TaVN2 (Pmm2, #25)
functional: DFT-r2SCAN
formation energy: -1.29 eV atom⁻¹

Ga8N5P3 (P3m1, #156)
functional: DFT-PBEsol
remark: doubtful: it includes the strain energy of another functional's geometry
formation energy: -0.25 eV atom⁻¹

InAl3AsSb3 (Cm, #8)
functional: DFT-PBEsol
formation energy: -0.14 eV atom⁻¹

Ru2Co2PdNi3 (Pmm2, #25)
functional: PET-OMat-S (machine-learned potential)
formation energy: 0.19 eV atom⁻¹